Simulation summary

Ir2Ag2AlAs (P4mm, No. 99)
functional: PBE
ΔHf: -0.2 eV per atom